Task: estimate the r²SCAN on HSE06 geometries result for a defect pair of Ti incorporated on the Al sublattice and Hf incorporated on the Al sublattice in AlN (aluminum nitride) (charge +1, spin 1/2, about Cs symmetry, nucleus: Al with 4 N at 1.86 to 1.89 Å, 3.24 Å from the atom with the most spin, mean of 2 alike).
Answer: aluminum-27 nuclear quadrupole coupling eQV_zz/h -3.16 MHz and spin density integrated over the atom's Voronoi cell 0.005 electrons

Q: What does PBEsol on HSE06 geometries give for Ag incorporated on the Al sublattice in corundum (alumina) (charge +1, spin 1/2, about C1 symmetry, nucleus: Al with 6 O at 1.82 to 1.99 Å, 2.85 Å from the atom with the most spin)?
A: The aluminum-27 nuclear quadrupole coupling eQV_zz/h is -2.16 MHz and the spin density integrated over the atom's Voronoi cell is -0.002 electrons.